Simulation summary

- MgGa2PbN4 (space group I-42m): r²SCAN (remark: doubtful) mean lattice thermal conductivity at 300 K with a single isotope of each element 52.97 W/(m K)